Simulation summary

Compound & Space group & Theory & Result \\
\hline
Ca2RhIrGe2 & Ibam & DFT-r2SCAN & mean Bader basin volume (Ca) 14.8 Å³; mean Bader basin volume (Rh) 19.0 Å³; mean Bader basin volume (Ir) 21.4 Å³; mean Bader basin volume (Ge) 25.6 Å³ \\
EuMoO4 (europium(II) molybdate) & I4_1/a & DFT-HSE06 & calculated least direct gap 0.89 eV \\
FePaSi2 & Pnma & DFT-r2SCAN & field gradient Vzz (Fe) -4.11 ×10²¹ V/m²; field gradient's asymmetry (Fe) 0.64 \\
Pt6Mg5Y & P2/m & DFT-r2SCAN & shear modulus 55.9 GPa; Young's modulus 147 GPa; Poisson ratio 0.31; density 11.6 g/cm³; hydrostatic bulk modulus 131 GPa; universal anisotropy index 0.50 \\
C15H9NO4 & P-1 & r2SCAN+rVV10 & volume 9.6 Å³ per atom \\
HgTl2Cs2Se4 & P-1 & r2SCAN+rVV10 & energy above hull 45 meV/atom; cohesive energy 2.71 eV/atom; density 6.34 g/cm³; formation energy with spin-orbit coupling -0.718 eV/atom \\
AgSr2Sb & Fm-3m & DFT-HSE06 & calculated least direct gap 0.39 eV; calculated band gap with spin-orbit coupling 0.27 eV; calculated least direct gap with spin-orbit coupling 0.38 eV \\
CdNpTiO6 & P-31c & r2SCAN+U & mean Bader basin volume (Cd) 14.8 Å³; mean Bader basin volume (Np) 14.1 Å³; mean Bader basin volume (Ti) 6.9 Å³; mean Bader basin volume (O) 13.6 Å³ \\
Co6OF11 & Cm & r2SCAN+U & formation energy -2.23 eV per atom \\
NaTlGe2Cl6 & C2/c & r2SCAN+rVV10 & mean Bader charge (Na) 0.90 e; mean Bader charge (Tl) 0.78 e; mean Bader charge (Ge) 1.14 e; mean Bader charge (Cl) -0.66 e \\
ordered AuGa1.5Al0.5 & P-4m2 & DFT-r2SCAN & reflectance (450 nm) 65 %; reflectance (550 nm) 52 %; reflectance (633 nm) 54 %; reflectance (650 nm) 58 % \\
PtPd2La2 & Immm & DFT-r2SCAN & absorption of a small sphere in water (400 to 700 nm) 15 μm²/μm³; absorption of a small sphere in water (700 to 1350 nm) 7.1 μm²/μm³ \\